formula  symmetry  functional  enthalpy of formation [eV atom⁻¹]  observed
orthorhombic zinc tin diphosphide  Pmc21  r²SCAN  -0.26  ZnSnP2 (I-42d): formation enthalpy -86.6 kJ/mol
orthorhombic magnesium platinum oxide Mg2PtO4  Imma  B3LYP  -2.05  -
Ti(CO3)2  P21/c  r²SCAN  -1.97  -
rhombohedral ScSiS3  R-3  r2SCAN+rVV10  -1.41  -
orthorhombic ordered Mg5.75Zn0.25SbAsN2  Amm2  r²SCAN  -0.78  -
Ni4Zn3Te  P4/nmm  r²SCAN  -0.22  -
orthorhombic trinickel boride  Pnma  revTPSS  -0.28  formation enthalpy -88.9 kJ/mol (orthorhombic, 298 K)
CsSc13Ti6Se10S22  P2/m  PBEsol  -1.65  -
Nb20Co3Pt6Al  P2/m  r²SCAN  -0.41  -
Heusler Pd2MnSb  Fm-3m  r²SCAN  -0.45  -
triclinic S12A7  P1  r²SCAN  -3.27  -
monoclinic La3InHf5Se3S10  C2/m  r²SCAN  -1.91  -
orthorhombic ordered BeGe0.5Si0.5N2  Pmn21  r²SCAN  -1.08  -
trigonal Mg10Hg2B18O39  P3m1  r²SCAN  -2.61  -
hexagonal Sr4Th8Sn3Bi4Sb5  P63mc  r2SCAN+rVV10  -0.93  -
triclinic nickel hafnium sulfide NiHf2S4  P-1  r²SCAN  -1.54  -